DFT results

PBE+D3(BJ) gives a 2D form of Bi$_2$Sb$_2$TeSe$_5$ (remark: doubtful: it includes the strain energy of another functional's geometry) an alloy formation energy referenced to the corresponding BiSbTe$_3$ and BiSbSe$_3$ sheets of 21.78 meV/atom.

GGA-PBEsol gives the MnP-type PtGe(010) surface (space group Pnma) (slab thickness = 5.5 Å) a DOS near E$_F$ (about ±0.2 eV) of 0.455 states/eV per atom.

GGA-PBE predicts that YAl$_4$N$_5$ (space group Immm) has a ρ of 4.484 g/cm^3, an average nearest-neighbor distance of 2.042 Å, a lattice parameter along the a axis of 2.969 Å, a cell length b of 4.433 Å, a lattice parameter c of 15.02 Å and a mean bond length at the Al site for 6-fold coordination of 2.118 Å.

GGA-PBE gives the In$_3$Ga$_3$Sb$_2$As$_4$(010) surface (space group Cm) (slab thickness = 19.2 Å) a CBM depth below vacuum of 4.2 eV.